cesium hexachlororhenate(IV) (space group No. 225) was studied in GW (G0W0@r²SCAN), where its calculated band gap equals 3.9 eV.

Within HSE06 hybrid DFT, elemental antimony (space group No. 229) is found to have a calculated band gap of 0.0 eV. As measured, Sb (amorphous) has a band gap of 0.1 eV.

ordered In0.25Ga0.75P (space group No. 156) (biaxial ε∥ = -3%, (10-10) plane) was studied in r²SCAN+rVV10, where its calculated band gap equals 0.9 eV.

GeSi4C2 (space group No. 160) (biaxial ε∥ = +1.5%, (0001) plane) was studied in GFN1-xTB (tight binding), where its calculated band gap equals 0.0 eV.

SnTi2PbO6 (space group No. 38) (uniaxial strain ε = -0.5% along [100]) was studied in MVS, where its calculated band gap equals 1.5 eV.

Zn2Na2AsP (space group No. 115) was studied in vdW-DF-C09, where its calculated band gap equals 0.2 eV.

GaPd5 (space group No. 59) was studied in HSE06 hybrid DFT, where its calculated band gap equals 0.0 eV.

Within PBE0, NaAuH2S2 (space group Pm) is found to have a calculated band gap of 2.9 eV.

Al3AuTi4 (space group No. 123) (cell parameters taken from Ti4AuIn3) was studied in HSE06 hybrid DFT, where its calculated band gap equals 0.0 eV.

ordered Mg0.25Hg0.75S (space group No. 160) (cell parameters taken from MgCd3S4) was studied in evGW0@r²SCAN, where its calculated band gap equals 0.8 eV.

Sc2Ba2P2O (space group No. 139) was studied in HSE06 hybrid DFT, where its calculated band gap equals 0.0 eV.

Within DFT-LDA, AgSn2Sb (space group R-3m) (-1.5% biaxial strain in the (0001) plane) is found to have a calculated band gap of 0.0 eV.

AlGa3BAs5 (space group No. 160) was studied in DFT-LDA, where its calculated band gap equals 0.2 eV.

Within GFN1-xTB (tight binding), TaSi5C6 (space group No. 115) is found to have a calculated band gap of 0.0 eV.

Within HSE06 hybrid DFT, InCu3AuNi (space group No. 187) is found to have a calculated band gap of 0.0 eV.

tetragonal CsAuBr3 perovskite (space group I4/mmm) (-0.8% biaxial strain in the (001) plane) was studied in HSE06@PBE, where its calculated band gap equals 1.0 eV. When unstrained CsAuBr3 (I4/mmm) is measured, the band gap is 1.6 eV.

Pt7Cr (space group No. 225) was studied in DFT (PBEsol), where its calculated band gap equals 0.0 eV.

W3HfC2N2 (space group No. 166) (cell parameters taken from HfTi3C2N2) was studied in HISS, where its calculated band gap equals 0.0 eV.

Within WC, zinc telluride (space group No. 136) is found to have a calculated band gap of 1.1 eV. In the lab, ZnTe (sphalerite, F-43m) shows a band gap of 2.2 eV.

C11b Cr2Al (space group I4/mmm) (+1% uniaxial strain along [001]) was studied in r²SCAN+rVV10, where its calculated band gap equals 0.0 eV.

Within DD-RSH-CAM, monoclinic tetrabromomethane is found to have a calculated band gap of 5.6 eV.

triiron aluminide (space group No. 225) (uniaxial strain ε = +0.75% along [110]) was studied in HSE06 hybrid DFT, where its calculated band gap equals 0.0 eV. In experiments on unstrained Fe3Al (Fm-3m), the band gap is 0 eV (metallic, no gap).

Within MS2, stannous sulfide (space group No. 221) is found to have a calculated band gap of 0.0 eV. In the lab, SnS (Pnma) shows a band gap of 1.09 eV (300 K, indirect).

Within OFR2, RuTiBaO6 (space group No. 162) (P = 1.5 GPa) is found to have a calculated band gap of 0.0 eV.

Within PBEsol+DMFT, PdMn (space group No. 123) (P = 12 GPa) (remark: not the ground state) is found to have a calculated band gap of 0.0 eV.

Within DD-RSH-CAM, WLiNaO4 (space group No. 82) is found to have a calculated band gap of 9.3 eV.

C6H10Cl4N4Ni (space group No. 2) was studied in optB88-vdW, where its calculated band gap equals 0.9 eV.

ZrTi2GeO8 (space group Cm) was studied in HSEsol, where its calculated band gap equals 4.0 eV.

C6H8Te4 (space group P1) (at 4 GPa) was studied in evGW0@PBEsol, where its calculated band gap equals 1.2 eV.

Within HSE06 hybrid DFT, Sn2InAlBa4Sb2 (space group No. 6) (cell parameters taken from Ba4AlInSn2As2) is found to have a calculated band gap of 0.0 eV.

Within HSE06 hybrid DFT, ZnHg2Cd3S6 (space group No. 156) is found to have a calculated band gap of 1.3 eV.

Within r²SCAN50, NaNCO (space group No. 6) is found to have a calculated band gap of 8.9 eV.